Calculated properties

Calculations on wz-AlN:Zn,Hf with 8.33% Zn and 8.33% Hf as percentages of all cation sites (single-domain (0001) epitaxial film, +3% biaxial strain, alloy modeled by one Al₄₀Zn₄Hf₄N₄₈ SQS) with r2SCAN+rVV10 (remark: not checked against measurements) yield an elastic constant C11 of 318 GPa, an elastic constant C12 of 108 GPa, an elastic constant C13 of 113 GPa, an elastic constant C33 of 239 GPa and an elastic constant C44 of 119 GPa.
With HSE, we obtain for Ge on N's site in wurtzite GaN (P63mc) (charge 0, spin 1/2, about C1 symmetry, nucleus: Ga with 4 N at 1.93 to 1.95 Å, 5.0 Å from the atom with the most spin) (remark: the isotropic part lacks core polarization) an isotropic ⁶⁹Ga hyperfine coupling a of 24.9 MHz and an axial ⁶⁹Ga hyperfine coupling b (A∥ = a + 2b) of 3.45 MHz.
With LAK + Landauer transport, we obtain for interstitial C at the Σ11 (113)[1-10] symmetric tilt grain boundary in fluorite CoSi2 (solute coverage 2.13 atoms/nm²) (remark: the same calculation in r2SCAN missed its lab check on pure metals' clean boundaries; may not be converged) a specific resistance added to the clean boundary's of 0.3 fΩ m², a specific resistance of 2.36 fΩ m², a mean electron reflection probability of 65.2 % and a Landauer conductance per area of 0.2766 ×10¹⁵ S/m².
With ωB97M-V//PBE0-D3(BJ), we obtain for the gas-phase reaction BiH2(OH) → BiH2 + OH (remark: not checked against measurements) a bond dissociation enthalpy at 298 K of 276.8 kJ/mol, a Gibbs energy of reaction at 298 K and 1 bar of 235 kJ/mol, a Gibbs energy of reaction at 500 K and 1 bar of 206 kJ/mol and a Gibbs energy of reaction at 700 K and 1 bar of 178 kJ/mol.